First-principles data

[DFT-PBEsol] Zr2AlC MAX phase, Zr_Al^{0} defect, cell size N_atoms = 32: density of states within about 0.4 eV of the Fermi level = 0.481 states/eV per atom
[PET-OMat-S (machine-learned potential)] WRuAl [P-62m]: volume = 14.9 Å³ per atom
[DFT-PBE] GeSi2N4 [I-42d], B substituting for Ge, 1 in 4: lattice constant a = 6.506 Å, lattice constant c = 6.571 Å, mean distance from the doped site to its 4 nearest neighbours = 1.623 Å, change in volume per atom = -3.928 %
[DFT-PBE] PtAuSn4 [R-3m], Ga substituting for Sn (10-fold site), 1 in 16: substitution energy = -0.27 eV
[DFT-PBE] AuCu3Sn4 [P2/m], Bi substituting for Sn (next to 2 Au and 4 Cu), 1 in 16: substitution energy = 0.31 eV
[DFT-PBE] ordered Hf0.5Ti0.5S2 [Pc]: shortest distance between two atoms = 2.347 Å
[PBE+D3] chalcopyrite CuGaS2 [I-42d], Pb_Cu defect, 1 out of 8: calculated widest gap near the Fermi level = 0.427 eV, calculated gap between filled and empty levels = 0.000 eV [experiment: undoped CuGaS2 (chalcopyrite, I-42d): band gap 2.4 eV (direct)]
[rev-vdW-DF2] Bi3SbS2Te4 [Cm], 2D slab, 1 ML: cleavage energy = 0.32 J/m²